DFT results

DFT-HSE06 run on SnSe3 (P21/m) finished: calculated Eg = 0.00 eV